crystal; symmetry; method; result
AuAg2AsTe4; P2/m, monoclinic; r2SCAN+rVV10; "states at the Fermi level per eV per atom of its element (Ag 4d) 0.063; states at the Fermi level per eV per atom of its element (Au 5d) 0.12; states at the Fermi level per eV per atom of its element (As 4s) 0.056; states at the Fermi level per eV per atom of its element (As 4p) 0.12; states at the Fermi level per eV per atom of its element (Te 5s) 0.011; states at the Fermi level per eV per atom of its element (Te 5p) 0.32"
Cs6Au3H2Cl; C2/m; r2SCAN+rVV10; "nearest neighbours (Cs–H) 3.18 Å; nearest neighbours (Cs–Cl) 3.39 Å; nearest neighbours (Cs–Au) 3.48 Å"
copper zinc germanide Cu15Zn4Ge; P4/mmm, tetragonal; DFT (r2SCAN); "unscreened plasma energy of free electrons 7.60 eV; least unscreened plasma energy over polarisations 7.17 eV; lowest plasmon 12.56 eV; plasmonic quality −ε1/ε2 at 633 nm 2.3; sunlight absorbed by an opaque piece 19 %; daylight through a 10 nm film 43 %"
Mg8Ni2Pt intermetallic; C2/m, monoclinic; DFT (r2SCAN); resistivity times mean free path along worst axis 15.9 ×10⁻¹⁶ Ω m²
Ga10Pb3GeO20; C2/m, monoclinic; DFT (r2SCAN); "field gradient Vzz (Ge) 2.05 ×10²¹ V/m²; field gradient's asymmetry (Ge) 0.67; quadrupole coupling size (Ge) 9.74 MHz; highest NQR line (Ge) 1.56 MHz"
tetragonal zircon BiVO4; I41/amd; r2SCAN shifted to the HSE06 gap; "onset of direct absorption at 1 per μm 3.75 eV; theoretical onset above band gap 0.00 eV; onset of direct absorption at 10 per μm 3.84 eV; direct absorption at 589 nm 0.00 per μm; efficiency of an ideal solar cell 0.5 μm thick by direct absorption 0.4 %"
potassium thallium aluminum bromide KTlAl2Br8; R-3, rhombohedral; r2SCAN+rVV10; "hole mass (in the ab plane) 12 m_e; hole mass (along c) 4.7 m_e"
C6H4Cl3CsN2O3; P2_1/m, monoclinic; r2SCAN+rVV10; "electrons per atom (filled shells, N 2p) 3.8; band centre from the valence band top (filled shells, N 2p) -5.06 eV; electrons per atom (filled shells, H 1s) 0.4; band centre from the valence band top (filled shells, H 1s) -7.64 eV; electrons per atom (filled shells, Cl 3p) 5.0; band centre from the valence band top (filled shells, Cl 3p) -3.77 eV"